{"formula": "SrCCl", "sg": "C2/m, no. 12", "xc": "DFT (r2SCAN)", "average electron effective mass [mₑ]": 0.96}
{"formula": "Co2GeO4", "sg": "R-3m, no. 166", "xc": "r²SCAN+U", "occupation n_2p per O atom": 5.2, "O 2p-band center vs. VBM (occupied states) [eV]": -3.81}
{"formula": "Sn4PtPd3La2", "sg": "P-4m2, no. 115", "xc": "DFT (r2SCAN)", "reflectivity at 450 nm [%]": 32, "reflectivity at 550 nm [%]": 53, "reflectivity at 633 nm [%]": 56, "reflectivity at 650 nm [%]": 57}
{"formula": "YRhIrSi2", "sg": "I-4m2", "xc": "DFT (r2SCAN)", "mean Bader charge on yttrium atoms [e]": 1.78, "mean Bader charge on rhodium atoms [e]": -0.99, "mean Bader charge on iridium atoms [e]": -1.78, "mean Bader charge on silicon atoms [e]": 0.50}
{"formula": "N2H3I3", "sg": "P2_1/m, no. 11", "xc": "r²SCAN+rVV10", "ΔH_f [eV atom⁻¹]": 0.10, "measured": "N2H3I3 (Pnma): formation enthalpy 146 kJ/mol (298 K)"}
{"formula": "NbZrHf2N", "sg": "P4/mmm, no. 123", "xc": "DFT (r2SCAN)", "ΔH_f [eV atom⁻¹]": -0.77}
{"formula": "PtPd2Mg3", "sg": "P-3m1, no. 164", "xc": "DFT (r2SCAN)", "L* (CIELAB colour)": 84, "CIELAB a* (+ red, − green)": -1, "CIELAB b*": 9, "C*_ab": 9}
{"formula": "ThLiF5", "sg": "I4_1/a, no. 88", "xc": "DFT (r2SCAN)", "nearest-neighbour Li–F distance [angstrom]": 1.92, "nearest-neighbour Th–F distance [angstrom]": 2.31}